| Compound | System | Functional | Remark | pre-reaction IR intensity summed over their stretching modes, with the field perpendicular to the surface [km/mol] |
|---|---|---|---|---|
| β-Si3N4(10-10) with 4.5 NH2 and 4.5 NH per nm² | those unreacted N-H bonds that were held in place (1 per cell) around the step N-H* + HfCl4 → N-HfCl3* + HCl, 1.3 nm² cell | finite-field PBEsol | not checked against measurements; each bond is taken as a local mode | 3 |
| amorphous SiO₂ surface carrying 4.1 × 10¹⁴ OH/cm² | those unreacted O-H bonds that were held in place (2 per cell) around the step O-H* + O-SiMe2(NMe2)* → (O)2SiMe2* + HNMe2 (earlier: SiMe2(NMe2)2 binds at O-H and loses NMe2 as HNMe2), cell covering 1.5 square nanometres | finite-field PBEsol | not checked against measurements; one small patch, and a learned potential made the glass; each bond is taken as a local mode | 13 |